First-principles data

[r2SCAN-D4//ωB97X-D3(BJ)] dissociative (e,2e) reaction of gas-phase BHI2 leading to neutral BHI and the I⁺ ion (remark: not checked against measurements): thermochemical threshold energy at 0 K = 13.81 eV
[PBE0-D3(BJ)//ωB97X-D3(BJ)] gas-phase ion-pair formation e⁻ + SiH2(NMe3) → SiH2⁻ + NMe3⁺ + e⁻ (remark: not checked against measurements): thermochemical threshold energy at 0 K = 7.78 eV
[ωB97M-V//ωB97X-D3(BJ)] dissociative (e,2e) reaction of gas-phase GeOBr leading to neutral GeO and the Br⁺ ion (remark: not checked against measurements): thermochemical threshold energy at 0 K = 12.49 eV
[ωB97M-V//ωB97X-D3(BJ)] gas-phase ion-pair formation e⁻ + La(vinyl)Cl2 → La(vinyl)Cl⁺ + Cl⁻ + e⁻ (remark: not checked against measurements): thermochemical threshold energy at 0 K = 7.15 eV
[r2SCAN-D4//ωB97X-D3(BJ)] the gas-phase dissociative electron attachment e⁻ + VH3 → VH2⁻ + H (remark: not checked against measurements): thermochemical threshold energy at 0 K = 1.55 eV
[CCSD(T)//ωB97X-D3(BJ)] electron-impact ion-pair formation of Y⁺ and H⁻ from gas-phase YH (remark: not checked against measurements; a ground state's spin is unsure): thermochemical threshold energy at 0 K = 8.24 eV
[PBE0-D3(BJ)//ωB97X-D3(BJ)] gas-phase ion-pair dissociation e⁻ + WHF2 → WHF⁺ + F⁻ + e⁻ (remark: not checked against measurements; a ground state's spin is unsure): thermochemical threshold energy at 0 K = 10.88 eV
[r2SCAN-D4//ωB97X-D3(BJ)] gas-phase ion-pair dissociation e⁻ + LaOBr → LaO⁺ + Br⁻ + e⁻ (remark: not checked against measurements): thermochemical threshold energy at 0 K = 6.30 eV
[B2GP-PLYP-D3(BJ)//ωB97X-D3(BJ)] dissociative (e,2e) reaction of gas-phase MnH2 leading to neutral MnH and the H⁺ ion (remark: not checked against measurements; a ground state's spin is unsure): thermochemical threshold energy at 0 K = 16.49 eV
[r2SCAN-D4//ωB97X-D3(BJ)] capture of a free electron by vapor-phase RuI(CO)4 with dissociation to RuI(CO)3⁻ + CO (remark: not checked against measurements): thermochemical threshold energy at 0 K = -1.63 eV
[r2SCAN-D4//ωB97X-D3(BJ)] dissociative (e,2e) reaction of gas-phase CH2FCl leading to neutral CH2F and the Cl⁺ ion: thermochemical threshold energy at 0 K = 16.50 eV
[B2GP-PLYP-D3(BJ)//ωB97X-D3(BJ)] gas-phase dissociative electron attachment e⁻ + FeCpCl → FeCl + Cp⁻ (remark: not checked against measurements; a ground state's spin is unsure): thermochemical threshold energy at 0 K = 1.94 eV
[PBE0-D3(BJ)//ωB97X-D3(BJ)] Cl-atom loss on electron ionization of gaseous MoClI (products: MoI⁺ + Cl + 2 e⁻) (remark: not checked against measurements): thermochemical threshold energy at 0 K = 11.64 eV
[r2SCAN-D4//ωB97X-D3(BJ)] I-atom loss on electron ionization of gaseous AsI3 (products: AsI2⁺ + I + 2 e⁻) (remark: not checked against measurements): thermochemical threshold energy at 0 K = 9.87 eV
[r2SCAN-D4//ωB97X-D3(BJ)] the gas-phase dissociative ionization e⁻ + RuOBr → RuO⁺ + Br + 2 e⁻ (remark: not checked against measurements; a ground state's spin is unsure): thermochemical threshold energy at 0 K = 12.36 eV
[PBE0-D3(BJ)//ωB97X-D3(BJ)] the gas-phase dissociative ionization e⁻ + SiH3(StBu) → SiH2(StBu)⁺ + H + 2 e⁻ (remark: not checked against measurements): thermochemical threshold energy at 0 K = 10.30 eV
[r2SCAN-D4//ωB97X-D3(BJ)] gas-phase dissociative ionization e⁻ + ZnMe2(thf) → ZnMe2 + THF⁺ + 2 e⁻, thf: tetrahydrofuran (remark: not checked against measurements): thermochemical threshold energy at 0 K = 9.20 eV
[r2SCAN-D4//ωB97X-D3(BJ)] the gas-phase dissociative electron attachment e⁻ + GaMeI2 → GaMeI + I⁻ (remark: not checked against measurements): thermochemical threshold energy at 0 K = 0.04 eV
[PBE0-D3(BJ)//ωB97X-D3(BJ)] gas-phase ion-pair dissociation e⁻ + C2F5CN → CF3CFCN⁺ + F⁻ + e⁻, parent molecule: pentafluoropropionitrile (remark: not checked against measurements): thermochemical threshold energy at 0 K = 11.41 eV
[PBE0-D3(BJ)//ωB97X-D3(BJ)] gas-phase dissociative electron attachment e⁻ + WF6(NHMe2) → WF5(NHMe2)⁻ + F (remark: not checked against measurements): thermochemical threshold energy at 0 K = 2.31 eV
[B2GP-PLYP-D3(BJ)//ωB97X-D3(BJ)] gas-phase dissociative ionization e⁻ + ScCl2(OEt) → ScCl(OEt)⁺ + Cl + 2 e⁻ (remark: not checked against measurements): thermochemical threshold energy at 0 K = 11.55 eV
[ωB97M-V//ωB97X-D3(BJ)] gas-phase ion-pair formation e⁻ + NiCl2(NHMe2) → NiCl(NHMe2)⁺ + Cl⁻ + e⁻ (remark: not checked against measurements): thermochemical threshold energy at 0 K = 7.38 eV
[B2GP-PLYP-D3(BJ)//ωB97X-D3(BJ)] gas-phase ion-pair formation e⁻ + Ru(CO)4(thf) → Ru(CO)3(thf)⁻ + CO⁺ + e⁻, thf: tetrahydrofuran (remark: not checked against measurements): thermochemical threshold energy at 0 K = 14.18 eV
[PBE0-D3(BJ)//ωB97X-D3(BJ)] gas-phase dissociative ionization e⁻ + LaCl2(OiPr) → LaCl2 + OiPr⁺ (rearranged) + 2 e⁻ (remark: not checked against measurements): thermochemical threshold energy at 0 K = 10.51 eV
[B2GP-PLYP-D3(BJ)//ωB97X-D3(BJ)] the gas-phase dissociative ionization e⁻ + LaCl2(OiPr) → LaCl2⁺ + OiPr + 2 e⁻ (remark: not checked against measurements): thermochemical threshold energy at 0 K = 11.01 eV
[r2SCAN-D4//ωB97X-D3(BJ)] gas-phase dissociative ionization e⁻ + La(tBu)Cl2 → LaCl2 + tBu⁺ + 2 e⁻ (remark: not checked against measurements): thermochemical threshold energy at 0 K = 9.04 eV
[PBE0-D3(BJ)//ωB97X-D3(BJ)] the gas-phase dissociative electron attachment e⁻ + InCl2(AsH3) → InCl(AsH3) + Cl⁻ (remark: not checked against measurements): thermochemical threshold energy at 0 K = -1.39 eV
[CCSD(T)//ωB97X-D3(BJ)] the gas-phase dissociative electron attachment e⁻ + ZrOCl2 → ZrCl2 + O⁻ (remark: not checked against measurements): thermochemical threshold energy at 0 K = 6.32 eV
[PBE0-D3(BJ)//ωB97X-D3(BJ)] gas-phase ion-pair dissociation e⁻ + FeI2(CO)4 → FeI(CO)4⁺ + I⁻ + e⁻ (remark: not checked against measurements): thermochemical threshold energy at 0 K = 6.72 eV
[PBE0-D3(BJ)//ωB97X-D3(BJ)] gas-phase dissociative electron attachment e⁻ + C5Me5 → C10H14 (SMILES C=C1C(C)=C(C)C(C)=C1C) + H⁻, parent molecule: pentamethylcyclopentadienyl radical (remark: not checked against measurements): thermochemical threshold energy at 0 K = 1.68 eV
[PBE0-D3(BJ)//ωB97X-D3(BJ)] the gas-phase dissociative ionization e⁻ + CrO2Cl2 → CrOCl2 + O⁺ + 2 e⁻ (remark: not checked against measurements; the double hybrid and the other functionals disagree): thermochemical threshold energy at 0 K = 17.37 eV
[r2SCAN-D4//ωB97X-D3(BJ)] gas-phase ion-pair formation e⁻ + InMe2(GeH3) → InMe(GeH3)⁺ + CH3⁻ + e⁻ (remark: not checked against measurements): thermochemical threshold energy at 0 K = 8.54 eV